DFT results

1. the reaction chd* → cyclo[CH2CHCHCHCHCH]* + H* on Mo(110) precovered with 1.7 PhEt per nm², 1.75 nm² cell, PhEt: ethylbenzene, chd: 1,3-cyclohexadiene: rev-vdW-DF2 (remark: the layer rearranges into a higher form than its reference, and a lower one may exist; the search may have missed a lower arrangement of the layer) breaking C-H bond distance at the TS 1.50 Å, magnitude of the imaginary vibrational wavenumber at the saddle point, slab kept rigid 869 1/cm, Bader charge on the adsorbate in the transition state (net) -1.11 e, ZPE(TS) − ZPE(reactant state) -0.12 eV
2. cyclo[C(CH3)CH2CH2CH2CH2]* → cyclo[C(CH3)CH2CH2CH2CH]* + H* on Ir(100): rev-vdW-DF2 breaking C-H bond distance at the TS 1.46 Å, magnitude of the imaginary vibrational wavenumber at the saddle point, slab kept rigid 794 1/cm, Bader charge on the adsorbate in the transition state (net) 0.02 e, ZPE(TS) − ZPE(reactant state) -0.09 eV